When the (11-20) 2H-zinc sulphide surface (d_slab = 5.7 Å) is calculated with PBEsol, the surface energy is 0.51 J/m².